ScHfBi [P4/nmm, #129] by PET-OMAD-S (machine-learned potential) -> bulk modulus 79 GPa